{"formula": "Ti11CuP8", "sg": "Pbam, orthorhombic", "xc": "DFT-r2SCAN", "electrons per atom (filled shells, Ti 3d)": 3.0, "band centre from the Fermi level (filled shells, Ti 3d) [eV]": -2.24, "electrons per atom (filled shells, Cu 3d)": 9.6, "band centre from the Fermi level (filled shells, Cu 3d) [eV]": -3.80, "electrons per atom (filled shells, P 3p)": 3.9, "band centre from the Fermi level (filled shells, P 3p) [eV]": -4.15}
{"formula": "Rh4Zn3Sn", "sg": "R-3m, rhombohedral", "xc": "DFT-r2SCAN", "electrons per atom (filled shells, Sn 5p)": 2.8, "band centre from the Fermi level (filled shells, Sn 5p) [eV]": -4.34}
{"formula": "weberite-type Y3TaO7", "sg": "C2221, orthorhombic", "xc": "DFT-r2SCAN", "electrons per atom (filled shells, Y 4d)": 1.1, "band centre from the valence band top (filled shells, Y 4d) [eV]": -2.45, "electrons per atom (filled shells, Ta 5d)": 2.3, "band centre from the valence band top (filled shells, Ta 5d) [eV]": -4.00, "electrons per atom (filled shells, O 2p)": 4.9, "band centre from the valence band top (filled shells, O 2p) [eV]": -2.09}
{"formula": "K3Y3PuS8", "sg": "R-3m, rhombohedral", "xc": "r²SCAN+rVV10", "electrons per atom (filled shells, K 3p)": 6.0, "band centre from the valence band top (filled shells, K 3p) [eV]": -13.00, "electrons per atom (filled shells, Y 4d)": 1.7, "electrons per atom (filled shells, Pu 6d)": 2.4, "electrons per atom (filled shells, Pu 5f)": 5.0, "band centre from the valence band top (filled shells, Pu 5f) [eV]": -1.16}
{"formula": "SrGaOsO6", "sg": "P312, trigonal", "xc": "DFT-r2SCAN", "electrons per atom (filled shells, O 2p)": 4.9, "band centre from the valence band top (filled shells, O 2p) [eV]": -3.68}
{"formula": "Ca2NiP", "sg": "Amm2, orthorhombic", "xc": "DFT-r2SCAN", "electrons per atom (filled shells, Ni 3d)": 9.1, "band centre from the Fermi level (filled shells, Ni 3d) [eV]": -1.79, "electrons per atom (filled shells, P 3p)": 4.6, "band centre from the Fermi level (filled shells, P 3p) [eV]": -3.59}
{"formula": "Rb2YIO6", "sg": "R-3m, rhombohedral", "xc": "DFT-r2SCAN", "electrons per atom (filled shells, Rb 4p)": 5.9, "band centre from the valence band top (filled shells, Rb 4p) [eV]": -9.05, "electrons per atom (filled shells, Y 4d)": 1.2, "band centre from the valence band top (filled shells, Y 4d) [eV]": -3.20, "electrons per atom (filled shells, I 5p)": 1.4, "band centre from the valence band top (filled shells, I 5p) [eV]": -6.08}
{"formula": "red ZnP2", "xc": "DFT-r2SCAN", "electrons per atom (filled shells, Zn 3d)": 10, "band centre from the valence band top (filled shells, Zn 3d) [eV]": -6.73, "electrons per atom (filled shells, P 3p)": 3.8, "band centre from the valence band top (filled shells, P 3p) [eV]": -3.49}
{"formula": "Sc2GaC", "sg": "C2/c, monoclinic", "xc": "DFT-r2SCAN", "electrons per atom (filled shells, Sc 3d)": 1.7, "electrons per atom (filled shells, Ga 4s)": 1.3, "band centre from the Fermi level (filled shells, Ga 4s) [eV]": -5.31, "electrons per atom (filled shells, Ga 4p)": 2.3, "band centre from the Fermi level (filled shells, Ga 4p) [eV]": -1.54, "electrons per atom (filled shells, C 2p)": 3.5}
{"formula": "LaNiGe3", "sg": "Cmmm, orthorhombic", "xc": "DFT-r2SCAN", "electrons per atom (filled shells, Ge 4s)": 1.4, "band centre from the Fermi level (filled shells, Ge 4s) [eV]": -8.73, "electrons per atom (filled shells, Ge 4p)": 2.7, "band centre from the Fermi level (filled shells, Ge 4p) [eV]": -3.23}
{"formula": "MoMn4Ru", "sg": "F-43m", "xc": "DFT-r2SCAN", "electrons per atom (filled shells, Mo 4d)": 5.4, "band centre from the Fermi level (filled shells, Mo 4d) [eV]": -2.33, "electrons per atom (filled shells, Mn 3d)": 5.7, "band centre from the Fermi level (filled shells, Mn 3d) [eV]": -3.04, "electrons per atom (filled shells, Ru 4d)": 7.4, "band centre from the Fermi level (filled shells, Ru 4d) [eV]": -2.64}
{"formula": "Ba2Zn2Al", "sg": "C2/m", "xc": "DFT-r2SCAN", "electrons per atom (filled shells, Ba 5p)": 6.0, "band centre from the Fermi level (filled shells, Ba 5p) [eV]": -14.13, "electrons per atom (filled shells, Zn 3d)": 10, "band centre from the Fermi level (filled shells, Zn 3d) [eV]": -7.22, "electrons per atom (filled shells, Al 3p)": 3.4, "band centre from the Fermi level (filled shells, Al 3p) [eV]": -1.72}
{"formula": "KNpO2(CO3)", "sg": "P63/mmc, hexagonal", "xc": "r²SCAN+U", "electrons per atom (filled shells, K 3p)": 6.0, "band centre from the valence band top (filled shells, K 3p) [eV]": -12.79, "electrons per atom (filled shells, Np 6d)": 1.5, "band centre from the valence band top (filled shells, Np 6d) [eV]": -4.23, "electrons per atom (filled shells, Np 5f)": 3.9, "band centre from the valence band top (filled shells, Np 5f) [eV]": -1.25}
{"formula": "PtV2S6", "sg": "C2/m, monoclinic", "xc": "r²SCAN+rVV10", "electrons per atom (filled shells, Pt 5d)": 8.5, "band centre from the Fermi level (filled shells, Pt 5d) [eV]": -3.84, "electrons per atom (filled shells, V 3d)": 3.8, "band centre from the Fermi level (filled shells, V 3d) [eV]": -2.92, "electrons per atom (filled shells, S 3p)": 4.3, "band centre from the Fermi level (filled shells, S 3p) [eV]": -3.64}
{"formula": "Zr5Sb3Se", "sg": "P63/mcm, hexagonal", "xc": "DFT-r2SCAN", "electrons per atom (filled shells, Se 4p)": 4.4, "band centre from the Fermi level (filled shells, Se 4p) [eV]": -5.39}
{"formula": "LaRu2B6", "sg": "Immm, orthorhombic", "xc": "DFT-r2SCAN", "electrons per atom (filled shells, La 5d)": 2.0, "band centre from the Fermi level (filled shells, La 5d) [eV]": -4.15, "electrons per atom (filled shells, La 4f)": 0.3, "band centre from the Fermi level (filled shells, La 4f) [eV]": -1.80, "electrons per atom (filled shells, Ru 4d)": 7.0, "band centre from the Fermi level (filled shells, Ru 4d) [eV]": -3.58}
{"formula": "Cu5Zn4Te3O18", "sg": "C2/c, monoclinic", "xc": "r²SCAN+U", "electrons per atom (filled shells, Cu 3d)": 9.2, "band centre from the valence band top (filled shells, Cu 3d) [eV]": -3.42, "electrons per atom (filled shells, Zn 3d)": 9.9, "band centre from the valence band top (filled shells, Zn 3d) [eV]": -4.77, "electrons per atom (filled shells, Te 5s)": 0.7, "band centre from the valence band top (filled shells, Te 5s) [eV]": -10.20}
{"formula": "FeNi2CuN", "sg": "P4/mmm, tetragonal", "xc": "DFT-r2SCAN", "electrons per atom (filled shells, Fe 3d)": 6.5, "band centre from the Fermi level (filled shells, Fe 3d) [eV]": -3.12, "electrons per atom (filled shells, Ni 3d)": 8.8, "band centre from the Fermi level (filled shells, Ni 3d) [eV]": -1.90, "electrons per atom (filled shells, Cu 3d)": 9.8, "band centre from the Fermi level (filled shells, Cu 3d) [eV]": -2.66}
{"formula": "BiMgCo3O8", "sg": "R-3m", "xc": "r²SCAN+U", "electrons per atom (filled shells, O 2p)": 5.0, "band centre from the valence band top (filled shells, O 2p) [eV]": -3.67}
{"formula": "Bi4CoFe3O8(AsO4)4", "sg": "P-1, triclinic", "xc": "r²SCAN+U", "electrons per atom (filled shells, Bi 6s)": 1.6, "band centre from the Fermi level (filled shells, Bi 6s) [eV]": -8.54, "electrons per atom (filled shells, Bi 6p)": 1.2, "band centre from the Fermi level (filled shells, Bi 6p) [eV]": -4.22, "electrons per atom (filled shells, Co 3d)": 6.9, "band centre from the Fermi level (filled shells, Co 3d) [eV]": -4.40}
{"formula": "Zr2TiInC", "sg": "P4/mmm, tetragonal", "xc": "DFT-r2SCAN", "electrons per atom (filled shells, In 5p)": 2.6, "band centre from the Fermi level (filled shells, In 5p) [eV]": -2.35, "electrons per atom (filled shells, C 2p)": 3.4, "band centre from the Fermi level (filled shells, C 2p) [eV]": -3.48}
{"formula": "C14H10N2O4S", "sg": "P-1", "xc": "r²SCAN+rVV10", "electrons per atom (filled shells, N 2p)": 2.5, "band centre from the valence band top (filled shells, N 2p) [eV]": -6.45, "electrons per atom (filled shells, S 3p)": 1.5, "band centre from the valence band top (filled shells, S 3p) [eV]": -7.59}
{"formula": "NaNbO3", "sg": "Pmn21, orthorhombic", "xc": "DFT-r2SCAN", "electrons per atom (filled shells, Nb 4d)": 2.5, "band centre from the valence band top (filled shells, Nb 4d) [eV]": -3.53, "electrons per atom (filled shells, O 2p)": 4.9, "band centre from the valence band top (filled shells, O 2p) [eV]": -2.08}
{"formula": "hexagonal GeSb2Te4", "sg": "R-3m", "xc": "r²SCAN+rVV10", "electrons per atom (filled shells, Te 5s)": 1.8, "band centre from the valence band top (filled shells, Te 5s) [eV]": -11.46, "electrons per atom (filled shells, Te 5p)": 4.2, "band centre from the valence band top (filled shells, Te 5p) [eV]": -2.98}